DFT-PBEsol gives CoNi3Si4 [Pm] (+3% uniaxial strain along [010]) a V/N of 11.7 Å³ per atom. PBE+U gives Ba2CrMnO6 [Fm-3m] a V/N of 12.6 Å³ per atom. DFT-PBEsol predicts that Ta2NbPS10 [No. 25] (remark: doubtful: the cell's symmetry or starting geometry may have kept it from a lower structure) has a V/N of 21.5 Å³ per atom. PET-OMat-S (machine-learned potential) gives cubic PbMoO3 (external pressure of 2 GPa) a V/N of 13.5 Å³ per atom. DFT (LDA) predicts that zirconium ditelluride [No. 164] (biaxial ε_∥ = +0.5%, (0001) plane) has a V/N of 28.7 Å³ per atom. r2SCAN+rVV10 predicts that ZrSi3C2Ge2 [P3m1] has a V/N of 15.1 Å³ per atom. GFN1-xTB (tight binding) gives SnSi7 [No. 6] a V/N of 23.0 Å³ per atom. DFT (LDA) gives ZnSiSb2 [P3m1] a V/N of 27.0 Å³ per atom.